Simulation summary

PET-MAD-S 1.6 (machine-learned potential) run on CsRbIn2Br3F3 (R3m) finished: Γ-point frequency of the computational cell's topmost phonon branch = 415.8 cm^-1
DFT-PBE run on Ti3O (P-31c), neutral O vacancy (site 2 of 2), 48-atom cell, Ti-rich finished: energy of formation = -0.1 eV
DFT (LDA) run on HfTiSi (#63) finished: DOS within ~0.2 eV of EF = 1.251 states/eV per atom
PET-MAD-S 1.6 (machine-learned potential) run on CaCu5 (P6/mmm), neutral Cu interstitial, 36-atom cell, Cu-rich finished: energy of formation = 1.3 eV
WC run on (11-20) PbCdTe2 surface (#166), 6.6 Å film (remark: doubtful: it includes the strain energy of another functional's geometry) finished: E_surf = 0.4 J m⁻²
MACE-MPA-0 (machine-learned potential) run on Ti2N2S (#36) finished: heat of formation = -1.3 eV atom⁻¹
DFT-PBEsol run on GeC3Si4O16 (#5) (remark: doubtful: it includes the strain energy of another functional's geometry) finished: heat of formation = -1.9 eV atom⁻¹
vdW-DF2 run on WMoS3Te (#31), nanosheet, 1 layer (remark: doubtful) finished: ionization energy = 6.3 eV
PET-OMat-S (machine-learned potential) run on GeSi2C2Sn (#44) finished: minimum optical phonon frequency ω_min at the Γ point (imaginary modes negative) = 88.53 cm^-1
MACE-MPA-0 (machine-learned potential) run on LaScTaNbO8 (I-4) finished: atomic volume = 13 Å3/atom
rev-vdW-DF2 run on TiFeCl6 (#146) finished: magnetic moment per atom = 0.5 μB per atom
DFT-PBEsol run on CdSb (Pbca), (001) surface, 8.5 Å film finished: average nearest-neighbor distance = 2.787 Å, film thickness t from the outermost nuclear positions = 6.395 Å, shortest interatomic distance = 2.762 Å